crystal & system & method & remark & result \\
\hline
amorphous form of InGaZnO4 & Ga atom (bonded to 6 O; to 5 O without the defect; 2.75 Å from the defect) at interstitial H (charge +1; as a hydroxyl; nearest metals Ga at 2.5 Å, Zn at 2.5 Å, Zn at 2.7 Å, Ga at 2.8 Å and Ga at 3.0 Å) & HSE06 on r²SCAN geometries & such values missed their lab check; a learned potential made the glass; includes a lasting rearrangement of the glass & ⁷¹Ga quadrupolar coupling constant C_Q 19.2 MHz \\
hydrogenated amorphous silicon carbide (SiC:H) with 42% H (modelled as Si40C44H60) & reaction Si-C + H2 → Si-H + H-C of one molecule with one Si-C bond, at one 1.97 Å bond picked for a low transition state, with the attacked Si bonded to 3 C and 1 Si, and the leaving C to 2 H and 2 Si at angles of 103°, 110° and 130° to the bond, before the molecule comes & r²SCAN+rVV10 & the glass is a bond-switching model & Bader charge on the attacked Si atom 2.20 e; Bader charge on the leaving C atom -1.34 e \\